Calculated properties

CrSb2 (Pnnm)
functional: DFT-r2SCAN
interband ε2 at 3 eV: 21
interband ε2 at 5 eV: 9.9

NiRuIr4 (Pmmm), 193Ir Mössbauer spectroscopy
functional: DFT-r2SCAN
mean isomer shift δ with respect to metallic iridium: 0.51 mm/s

Tb5Ge3B (P63/mcm)
functional: DFT-r2SCAN
number of 5d electrons per terbium atom in filled states: 2.0
band center ε_5d − EF of occupied Tb states: -2.01 eV
number of 4s electrons per germanium atom in filled states: 1.4
band center ε_4s − EF of occupied Ge states: -8.08 eV
number of 4p electrons per germanium atom in filled states: 3.1
band center ε_4p − EF of occupied Ge states: -1.85 eV

U2N2Se (P-3m1)
functional: DFT-r2SCAN
ratio of absorption cross-section to particle volume for a small sphere suspended in water at wavelengths of 400 to 700 nm: 9.4 μm²/μm³
ratio of absorption cross-section to particle volume for a small sphere suspended in water at wavelengths of 700 to 1350 nm: 7.1 μm²/μm³

ScTi2Ru3 (P4/mmm)
functional: DFT-r2SCAN
nearest-neighbour bond length d(Ti–Ru): 2.63 Å
nearest-neighbour bond length d(Sc–Ru): 2.77 Å

NbVCo (Imma)
functional: DFT-r2SCAN
G-modulus: 84.3 GPa
modulus of elasticity: 222 GPa
lateral contraction ratio ν: 0.32
mass per unit volume: 8.15 g/cm^3
K: 203 GPa
A^U: 0.27

CaLa2Cu2Zn2Si4 (Immm)
functional: DFT-r2SCAN
E_form: -0.57 eV atom⁻¹

SrAg2NiF6 (P2_1/c)
functional: r2SCAN+U
density of states effective mass for electrons: 0.38 m_0
effective conduction band density of states (300 K): 5.9e+18 cm^-3
gap to the next-higher conduction band in the same spin channel: 1.90 eV
exchange splitting between the conduction band minima of the two spin channels: 0.03 eV
effective hole mass: 13 m_0
DOS effective mass m*_DOS (holes): 10 m_0